Simulation summary

With r2SCAN, we obtain for the Mg₂S₈Tm₅(001) surface (I4/mmm) a surface formation energy of 0.66 J/m^2.